Compound	Space group	Theory	Remark	Mixing energy relative to CrGa4 and CrAl4 in the Im-3m structure [meV/atom]
CrAlGa3	R-3m	SevenNet-0 (machine-learned potential)	doubtful: the cell and its end members may not have kept one structure	-7.374